{"formula": "CuZnPb2O6", "sg": "R3, No. 146", "xc": "r2SCAN", "density of states within about 0.2 eV of the Fermi level [states/eV per atom]": 0.607}
{"formula": "ordered PtNiGe0.5Si1.5", "sg": "P4mm, No. 99", "xc": "PBE", "density of states within about 0.2 eV of the Fermi level [states/eV per atom]": 0.276}
{"formula": "AgLiCuS2", "sg": "I-4m2, No. 119", "xc": "PBEsol", "density of states within about 0.2 eV of the Fermi level [states/eV per atom]": 0.551}
{"formula": "Mg2CuGeO4", "sg": "Cm, No. 8", "xc": "PBEsol", "density of states within about 0.2 eV of the Fermi level [states/eV per atom]": 0.296}